Within DFT (r2SCAN), Ga1 Nb1 V2 [P4_2/mmc, no. 131] is found to have a largest atomic moment of 1.49 μB, a magnetisation of 0.00 T, a size of the spin polarisation at Fermi level of 0.00 % and a lead of parallel spins over the best other order of -41 meV per magnetic atom.

Cu1 O6 Sb1 Sr2 [Fm-3m, no. 225] was studied in r2SCAN+U, where its largest atomic moment equals 1.00 μB, its magnetisation equals 0.00 T and its lead of parallel spins over the best other order equals -98 meV per magnetic atom.

Within DFT (r2SCAN), Co3 Mo1 Ni3 [R3, no. 146] is found to have a largest atomic moment of 1.86 μB, a magnetisation of 0.93 T, a size of the spin polarisation at Fermi level of 25 % and a lead of parallel spins over the best other order of 48 meV per magnetic atom.

Al1 O5 Ru1 V1 [Cc, no. 9] was studied in r2SCAN+U, where its largest atomic moment equals 0.91 μB, its magnetisation equals 0.00 T and its lead of parallel spins over the best other order equals -22 meV per magnetic atom.

Zn2CoF6 [Pbcn] was studied in r2SCAN+U (remark: the magnetic order is undecided), where its largest atomic moment equals 2.64 μB, its magnetisation equals 0.34 T and its lead of parallel spins over the best other order equals 0.0 meV per magnetic atom.

Within DFT (r2SCAN), N2 Ni1 Sr2 [I4/mmm, no. 139] (remark: the magnetic order is undecided) is found to have a largest atomic moment of 1.06 μB and a magnetisation of 0.00 T.

Within DFT (r2SCAN), PbCu2O3 [Cmme] is found to have a largest atomic moment of 0.57 μB, a magnetisation of 0.00 T and a lead of parallel spins over the best other order of -65 meV per magnetic atom.

Cu1 Hf1 O3 [P-1, no. 2] was studied in DFT (r2SCAN), where its largest atomic moment equals 0.60 μB, its magnetisation equals 0.00 T and its lead of parallel spins over the best other order equals -43 meV per magnetic atom.

orthorhombic NiSe2 was studied in r2SCAN+rVV10, where its largest atomic moment equals 1.15 μB, its magnetisation equals 0.00 T and its lead of parallel spins over the best other order equals -139 meV per magnetic atom.

Cr2 Ge1 Te6 Zr1 [Fdd2, no. 43] was studied in r2SCAN+rVV10, where its largest atomic moment equals 3.19 μB, its magnetisation equals 0.25 T and its lead of parallel spins over the best other order equals 24 meV per magnetic atom.

Within DFT (r2SCAN), B4 Mn2 Ta1 [Immm, no. 71] is found to have a largest atomic moment of 2.36 μB, a magnetisation of 0.88 T, a size of the spin polarisation at Fermi level of 19 % and a lead of parallel spins over the best other order of 61 meV per magnetic atom.

Fe3 O10 Si1 Ti2 [P1, no. 1] was studied in r2SCAN+U, where its largest atomic moment equals 3.98 μB, its magnetisation equals 0.00 T and its lead of parallel spins over the best other order equals -39 meV per magnetic atom.

Ge1 Mn1 Ti6 [P2_1/m, no. 11] was studied in DFT (r2SCAN) (remark: the magnetic order is undecided), where its largest atomic moment equals 3.38 μB, its magnetisation equals 0.15 T, its size of the spin polarisation at Fermi level equals 25 % and its lead of parallel spins over the best other order equals 2 meV per magnetic atom.

Within DFT (r2SCAN), rutile CrO2 [P4_2/mnm, no. 136] is found to have a largest atomic moment of 1.83 μB, a magnetisation of 0.83 T, a size of the spin polarisation at Fermi level of 100 % and a lead of parallel spins over the best other order of 49 meV per magnetic atom. In experiments on it, the saturation magnetisation is 0.647 T (rutile, 293 K).

In1 La1 Ni1 O6 Ru1 [C2, no. 5] was studied in r2SCAN+U, where its largest atomic moment equals 1.67 μB, its magnetisation equals 0.00 T and its lead of parallel spins over the best other order equals -14 meV per magnetic atom.

Al1 Cr1 Ga2 Ru4 [R-3m, no. 166] was studied in DFT (r2SCAN) (remark: the magnetic order is undecided), where its largest atomic moment equals 2.43 μB, its magnetisation equals 0.00 T, its size of the spin polarisation at Fermi level equals 0.00 % and its lead of parallel spins over the best other order equals 0.0 meV per magnetic atom.